DFT results

Formula	Symmetry	System	Functional	Seebeck coefficient at 300 K (doping 1e+18 per cm³) [μV/K]	Seebeck coefficient at 300 K (doping 1e+19 per cm³) [μV/K]	Seebeck coefficient at 300 K (doping 1e+20 per cm³) [μV/K]
half-Heusler ScPdBi	F-43m	holes	HSE06 with spin–orbit coupling	351	231	81
WMo2Te4Se2	#156	electrons as charge carriers	HSE06 with spin–orbit coupling	-434	-245	-74